AlB3N2As2 (Pmm2) | HSE06+D3 | theoretical bandgap: 0.29 eV